{"formula": "W(110)-(2×1)-O (0.5 ML, threefold hollow sites)", "case": "bis(cyclopentadienyl)ruthenium adsorbed, 1.13 nm² cell", "xc": "r²SCAN+rVV10", "nearest-neighbour distance from the molecule's C to surface W [Å]": 3.30, "Bader charge of the adsorbate [e]": 0.08}